| crystal | symmetry | method | unscreened plasma frequency [eV] | rms electron group velocity at EF [×10⁵ m/s] | interconnect figure of merit ρλ [×10⁻¹⁶ Ω m²] | ωp,min [eV] | plasma frequency along the direction where it is highest [eV] | figure of merit ρλ along the optimal transport axis [×10⁻¹⁶ Ω m²] |
|---|---|---|---|---|---|---|---|---|
| Ba2PtZn | Amm2 | r2SCAN | 3.05 | 4.24 | 23.8 | 2.50 | 3.48 | 20.6 |